| formula | case | theory | remark | result |
|---|---|---|---|---|
| amorphous multicomponent oxide with In, Ga and Zn cations in a mole ratio of 1:1:4 | O atom (neighbours Zn at 1.93 Å (which has 4 O), Zn at 1.97 Å (4 O), Zn at 2.01 Å (5 O), Zn at 2.01 Å (4 O)), melt-quench model no. 5, without defects, 1 eV smearing, energy calibration from the experimental ZnO peak position | r²SCAN with half a core hole | not checked against measurements; a learned potential made the glass | O K-edge XANES peak height (absolute cross section, peak 1 of 3) 0.75 Mb; σ$_{peak}$ (O K-edge, 2nd of 3 peaks) 0.92 Mb; O K-edge absorption cross section at the 3rd of 3 peaks 0.99 Mb |
| amorphous In-Ga-Zn oxide (In:Ga:Zn = 4:1:1) | O atom (neighbours Ga at 2.01 Å (which has 6 O), In at 2.14 Å (5 O), In at 2.19 Å (6 O)), defect-free, quenched sample 5, rearranged to a lower form, 1 eV broadening, energy scale calibrated to ZnO's measured peak | LAK with a full core hole on r²SCAN geometries | not checked against measurements; a learned potential made the glass | O K-edge XANES peak height (absolute cross section, peak 1 of 5) 0.77 Mb; σ$_{peak}$ (O K-edge, 2nd of 5 peaks) 0.71 Mb; O K-edge absorption cross section at the 3rd of 5 peaks 0.62 Mb; peak absorption cross section σ$_{peak}$ at the oxygen K edge (4th peak out of 5) 0.70 Mb; peak absorption cross section σ$_{peak}$ at the oxygen K edge (5th peak out of 5) 0.38 Mb |
| amorphous multicomponent oxide with In, Ga and Zn cations in a mole ratio of 1:1:2 | O atom (neighbours Ga at 1.86 Å (which has 4 O), In at 2.07 Å (6 O), In at 2.09 Å (5 O)), melt-quench model no. 8, without defects, 1 eV smearing, energy calibration from the experimental ZnO peak position | r²SCAN with a full core hole | not checked against measurements; a learned potential made the glass | O K-edge XANES peak height (absolute cross section, peak 1 of 3) 1.11 Mb; σ$_{peak}$ (O K-edge, 2nd of 3 peaks) 0.79 Mb; O K-edge absorption cross section at the 3rd of 3 peaks 0.59 Mb |
| amorphous InZnO_x (In/Zn = 2/1) | O atom (neighbours Zn at 1.99 Å (which has 4 O), In at 2.09 Å (5 O), In at 2.14 Å (5 O), In at 2.21 Å (6 O)), melt-quench model no. 6, without defects, 1 eV smearing, energy calibration from the experimental ZnO peak position | r²SCAN with half a core hole | not checked against measurements; a learned potential made the glass | O K-edge XANES peak height (absolute cross section, peak 1 of 2) 0.91 Mb; σ$_{peak}$ (O K-edge, 2nd of 2 peaks) 1.17 Mb |
| amorphous InGaZnO4 of low density (5.53 g/cm³) | O atom (neighbours Ga at 1.81 Å (which has 4 O), Zn at 1.88 Å (4 O), Zn at 1.95 Å (4 O)), defect-free, quenched sample 6, 1 eV broadening, energy scale calibrated to ZnO's measured peak | r²SCAN with a full core hole | not checked against measurements; a learned potential made the glass | height of the only peak in the O K-edge absorption cross-section 1.15 Mb |
| amorphous GaZnO_x (Ga/Zn = 5/1) | O atom (neighbours Ga at 1.88 Å (which has 4 O), Ga at 1.90 Å (5 O), Ga at 1.91 Å (4 O); 2.16 Å from the defect) at an O vacancy (charge +2; the missing O was bonded to 2 Ga and 1 Zn; nearest metals Ga at 2.1 Å, Ga at 2.5 Å, Zn at 2.6 Å, Ga at 2.9 Å and Ga at 3.3 Å), spectral broadening 1 eV, measured ZnO peak used as the energy calibration standard | LAK with a full core hole on r²SCAN geometries | not checked against measurements; a learned potential made the glass; includes a lasting rearrangement of the glass | O K-edge XANES peak height (absolute cross section, peak 1 of 2) 1.42 Mb; σ$_{peak}$ (O K-edge, 2nd of 2 peaks) 0.95 Mb |
| amorphous InGaO_x (In/Ga = 2/1) | mean spectrum of 8 random O atoms, melt-quench model no. 5, without defects, 1 eV smearing, energy calibration from the experimental ZnO peak position | r²SCAN with a full core hole | not checked against measurements; a learned potential made the glass | O K-edge XANES peak height (absolute cross section, peak 1 of 2) 1.05 Mb; σ$_{peak}$ (O K-edge, 2nd of 2 peaks) 0.72 Mb |
| amorphous InZnO_x (In/Zn = 1/2) | O atom (neighbours Zn at 1.95 Å (which has 4 O), Zn at 1.96 Å (4 O), In at 2.09 Å (5 O), Zn at 2.14 Å (4 O)), melt-quench model no. 7, without defects, 1 eV smearing, energy calibration from the experimental ZnO peak position | r²SCAN with half a core hole | not checked against measurements; a learned potential made the glass | O K-edge XANES peak height (absolute cross section, peak 1 of 2) 0.99 Mb; σ$_{peak}$ (O K-edge, 2nd of 2 peaks) 1.12 Mb |
| amorphous InZnO_x (In/Zn = 1/3) | O atom (neighbours Zn at 1.94 Å (which has 4 O), Zn at 1.99 Å (4 O), Zn at 2.06 Å (4 O), Zn at 2.07 Å (4 O); 3.94 Å from the defect) at an O vacancy (charge 0; the missing O was bonded to 4 Zn; nearest metals Zn at 1.2 Å, Zn at 1.5 Å, Zn at 2.6 Å, Zn at 3.0 Å and Zn at 3.0 Å), spectral broadening 1 eV, measured ZnO peak used as the energy calibration standard | r²SCAN with a full core hole | not checked against measurements; a learned potential made the glass; it may ionize in a larger cell; includes a lasting rearrangement of the glass | O K-edge XANES peak height (absolute cross section, peak 1 of 3) 0.95 Mb; σ$_{peak}$ (O K-edge, 2nd of 3 peaks) 0.58 Mb; O K-edge absorption cross section at the 3rd of 3 peaks 0.41 Mb |
| amorphous multicomponent oxide with In, Ga and Zn cations in a mole ratio of 1:3:6 | O atom (neighbours Ga at 1.80 Å (which has 4 O), Zn at 1.94 Å (4 O), Zn at 1.99 Å (4 O)), melt-quench model no. 7, without defects, 1 eV smearing, energy calibration from the experimental ZnO peak position | r²SCAN with half a core hole | not checked against measurements; a learned potential made the glass | O K-edge XANES peak height (absolute cross section, peak 1 of 2) 1.32 Mb; σ$_{peak}$ (O K-edge, 2nd of 2 peaks) 0.50 Mb |
| amorphous multicomponent oxide with In, Ga and Zn cations in a mole ratio of 1:2:1 | O atom (neighbours Ga at 1.84 Å (which has 5 O), Ga at 1.87 Å (4 O), Zn at 2.33 Å (6 O)), melt-quench model no. 7, without defects, 1 eV smearing, energy calibration from the experimental ZnO peak position | r²SCAN with a full core hole | not checked against measurements; a learned potential made the glass | O K-edge XANES peak height (absolute cross section, peak 1 of 3) 1.12 Mb; σ$_{peak}$ (O K-edge, 2nd of 3 peaks) 0.98 Mb; O K-edge absorption cross section at the 3rd of 3 peaks 0.35 Mb |
| amorphous multicomponent oxide with In, Ga and Zn cations in a mole ratio of 1:4:1 | O atom (neighbours Ga at 1.81 Å (which has 4 O), Ga at 1.85 Å (4 O), Zn at 1.99 Å (5 O)), melt-quench model no. 1, without defects, 1 eV smearing, energy calibration from the experimental ZnO peak position | r²SCAN with half a core hole | not checked against measurements; a learned potential made the glass | O K-edge XANES peak height (absolute cross section, peak 1 of 2) 1.25 Mb; σ$_{peak}$ (O K-edge, 2nd of 2 peaks) 0.70 Mb |
| amorphous InGaO_x (In/Ga = 1/5) | O atom (neighbours Ga at 1.88 Å (which has 5 O), Ga at 1.88 Å (4 O), Ga at 2.06 Å (5 O)), melt-quench model no. 5, without defects, 1 eV smearing, energy calibration from the experimental ZnO peak position | r²SCAN with half a core hole | not checked against measurements; a learned potential made the glass | O K-edge XANES peak height (absolute cross section, peak 1 of 3) 1.28 Mb; σ$_{peak}$ (O K-edge, 2nd of 3 peaks) 1.15 Mb; O K-edge absorption cross section at the 3rd of 3 peaks 0.65 Mb |
| amorphous InGaO_x (In/Ga = 1/1) | O atom (neighbours Ga at 1.91 Å (which has 4 O), Ga at 1.97 Å (5 O), In at 2.11 Å (5 O)), melt-quench model no. 7, without defects, 1 eV smearing, energy calibration from the experimental ZnO peak position | r²SCAN with half a core hole | not checked against measurements; a learned potential made the glass | O K-edge XANES peak height (absolute cross section, peak 1 of 4) 1.09 Mb; σ$_{peak}$ (O K-edge, 2nd of 4 peaks) 0.78 Mb; O K-edge absorption cross section at the 3rd of 4 peaks 1.04 Mb; peak absorption cross section σ$_{peak}$ at the oxygen K edge (4th peak out of 4) 0.51 Mb |
| amorphous InGaO_x (In/Ga = 3/1) | O atom (neighbours Ga at 1.92 Å (which has 6 O), In at 2.13 Å (6 O), In at 2.20 Å (6 O), In at 2.23 Å (5 O)), melt-quench model no. 6, without defects, 1 eV smearing, energy calibration from the experimental ZnO peak position | r²SCAN with a full core hole | not checked against measurements; a learned potential made the glass | O K-edge XANES peak height (absolute cross section, peak 1 of 4) 0.65 Mb; σ$_{peak}$ (O K-edge, 2nd of 4 peaks) 0.80 Mb; O K-edge absorption cross section at the 3rd of 4 peaks 0.75 Mb; peak absorption cross section σ$_{peak}$ at the oxygen K edge (4th peak out of 4) 0.86 Mb |
| amorphous multicomponent oxide with In, Ga and Zn cations in a mole ratio of 1:3:2 | O atom (neighbours Ga at 1.80 Å (which has 4 O), Ga at 1.86 Å (4 O), Zn at 2.05 Å (5 O); 3.01 Å from the defect) at an O vacancy (charge 0; the missing O was bonded to 1 In and 2 Ga; nearest metals Ga at 1.8 Å, In at 1.8 Å, Ga at 2.8 Å, Ga at 3.3 Å and Zn at 3.3 Å), spectral broadening 1 eV, measured ZnO peak used as the energy calibration standard | LAK with a full core hole on r²SCAN geometries | not checked against measurements; a learned potential made the glass | O K-edge XANES peak height (absolute cross section, peak 1 of 4) 0.86 Mb; σ$_{peak}$ (O K-edge, 2nd of 4 peaks) 0.65 Mb; O K-edge absorption cross section at the 3rd of 4 peaks 0.79 Mb; peak absorption cross section σ$_{peak}$ at the oxygen K edge (4th peak out of 4) 0.46 Mb |